bilayer YI3
functional: r2SCAN+rVV10
work of separation: 0.173 J/m²
shear stiffness: 8.9 GPa/nm
gap between the layers' outermost nuclei: 3.448 Å

I4/mmm WSi2(001) on P42/mnm CoGa3(100)
functional: r2SCAN+rVV10
work of separation: 2.82 J/m²
shortest distance across: 2.49 Å

tetragonal Ba3In2O6(001)/PbFCl-type BaHBr(001) junction
functional: r2SCAN+rVV10
work of separation: 0.29 J/m²
shortest distance across: 3.32 Å
interface dipole: -0.44 eV

wurtz-stannite Cu2CdSiS4(110)/hexagonal ZnO(10-10) junction
functional: r2SCAN+rVV10
work of separation: 0.66 J/m²
shortest distance across: 1.85 Å
interface dipole: -0.19 eV

Pd(001)/rutile-structured GeO2(101)
functional: r2SCAN+rVV10
remark: this method failed a lab check: a work of adhesion's change between two substrates
work of separation: 1.63 J/m²
work of adhesion (at most twice the metal's surface energy): 1.63 J/m²
contact angle: 103 degrees

Pt(001)/Sb2O3(100)
functional: r2SCAN+rVV10
remark: this method failed a lab check: a work of adhesion's change between two substrates
work of separation: 1.10 J/m²
work of adhesion (at most twice the metal's surface energy): 1.10 J/m²
contact angle: 124 degrees

MoSi2-type TaNi2(001)/tetragonal CoGa3(100) junction
functional: r2SCAN+rVV10
work of separation: 3.86 J/m²
shortest distance across: 2.36 Å

Pnma LaYO3(100) on F-43m BeTe(100)
functional: r2SCAN+rVV10
work of separation: 1.55 J/m²
shortest distance across: 1.50 Å
interface dipole: -2.62 eV